DFT results

PBEsol+D3(BJ) run on In3AlN4 in Pm, +3% biaxial strain in the (001) plane (remark: doubtful: the gap is so narrow that the bands may be inverted) finished: hole effective mass (harmonic mean over directions) = 0.141 m0
optB88-vdW run on hexagonal MoTe2, (0001)-plane biaxial strain: +1.5%, cell clamped out of plane finished: hole effective mass (harmonic mean over directions) = 1.228 m0, strain energy = 6.016 meV/atom, average in-plane stress (σxx + σyy)/2 (tensile > 0) = 2.188 GPa
DFT (r2SCAN) run on ordered Sn0.5Si0.5C in P3m1, +2.4% isotropic strain within the (0001) plane finished: hole effective mass (harmonic mean over directions) = 0.427 m0
revPBE run on SnS2 in I-42d, applied [001]–[110] shear of +3.6% finished: hole effective mass (harmonic mean over directions) = 0.493 m0